alpha-GaN, F-vacancy pair (F_N–Vac_Ga), charge +2, spin 3/2, about Cs symmetry, nucleus: Ga with 4 N at 1.93 to 1.94 Å, 1.93 Å from the atom with the most spin, mean of 2 alike, the higher in isotropic coupling's size of 2 such; r²SCAN on HSE06 geometries (remark: a state with opposed spins is lower; the ground state is unsure); nuclear quadrupole coupling constant (NQCC) of gallium-69: 7.90 MHz; local spin population from Voronoi analysis: -0.006 electrons